| compound | symmetry | system | theory | remark | result |
|---|---|---|---|---|---|
| Hf4S4Te3Se | P1, No. 1 | - | r2SCAN+D3(BJ) | - | volume per atom 26.2 Å^3/atom |
| Ga2AlPAs2 | Pm, No. 6 | - | DFT (PBEsol) | - | lattice parameter along the a axis 6.851 Å; unit-cell edge length b 3.958 Å; unit-cell parameter c 9.683 Å; mass per unit volume 4.393 g/cc; mean NN distance 2.400 Å; lattice angle β of the conventional cell 90.02 ° |
| CSi3 | P3m1, No. 156 | - | r2SCAN+rVV10 | - | N(E) within ~0.2 eV of EF 0.185 states/eV per atom; Fermi-surface average of vF 4.751 10⁵ m/s |
| MoSSe | P-3m1 | sheet, 1 layer | SCAN | doubtful | electron affinity 3.69 eV |
| In5P3As2 | Cm, No. 8 | V(P)⁰ (site 2 of 3), simulation box of 30 atoms | optB86b-vdW | doubtful | cell spin magnetic moment 0.301 Bohr magnetons; largest atomic spin magnetic moment 0.024 Bohr magnetons |
| HgZnSe2 | R3m, No. 160 | (11-20) facet, 4.1 Å thick layer | DFT (PBEsol) | - | surface energy per unit area 0.21 J m⁻² |
| InGa2Al3N6 | P3m1 | neutral Ga vacancy (site 1 of 2), 36-atom cell, from the pure elements | MACE-MPA-0 (machine-learned potential) | - | formation enthalpy 6.17 eV |
| InAl4P3As2 | Cm, No. 8 | V(P)⁰ (site 3 of 3), simulation box of 30 atoms | DFT-LDA | doubtful | cell spin magnetic moment 0.333 Bohr magnetons; largest atomic spin magnetic moment 0.026 Bohr magnetons |